regular network Zn-O bond near the interface of a-InGa3Zn2O8 with an a-HfO2 overlayer, 0.3 Å into the amorphous HfO2 from interface 1, total charge 0, reaction: Zn-O + H2 → Zn-H + H-O / HISS (remark: one path at one site in one model; the bonds that change differ from those named; an end point may not be fully relaxed; may include a change elsewhere in the stack; not checked against measurements) / energy of the initial state relative to the neutral site alone and H2 in the gas: 0.87 eV / energy of the transition state relative to the neutral site alone and H2 in the gas: 1.00 eV
regular network Al-O bond near the interface of a-InGa3Zn2O8 with an a-Al2O3 overlayer, 0.8 Å into the amorphous Al2O3 from interface 2, total charge 0, reaction: Al-O + H2 → Al-H + H-O / r²SCAN+rVV10 (remark: one path at one site in one model; not checked against measurements) / energy of the initial state relative to the neutral site alone and H2 in the gas: 0.87 eV / energy of the transition state relative to the neutral site alone and H2 in the gas: 1.14 eV / energy of the final state relative to the neutral site alone and H2 in the gas: 1.00 eV
regular Si-O bond near the interface of SiO2 on the polar faces of 4H-SiC, 0.1 Å into the amorphous SiO2 from interface 1, the Si face, (0001), of 4H-SiC against SiO2, total charge 0, reaction: Si-O + H2 → Si-H + H-O / HISS (remark: one path at one site in one model; the reactants have a lower arrangement; not checked against measurements) / energy of the initial state relative to the neutral site alone and H2 in the gas: 1.23 eV
regular network Si-O bond near the interface of a-SiO2 with an a-La2O3 overlayer, 2.7 Å into the amorphous SiO2 from interface 1, total charge 0, reaction: Si-O + H2 → Si-H + H-O / r²SCAN+rVV10 (remark: one path at one site in one model; may include a change elsewhere in the stack; not checked against measurements) / energy of the initial state relative to the neutral site alone and H2 in the gas: 0.35 eV / energy of the transition state relative to the neutral site alone and H2 in the gas: 2.22 eV / energy of the final state relative to the neutral site alone and H2 in the gas: 0.48 eV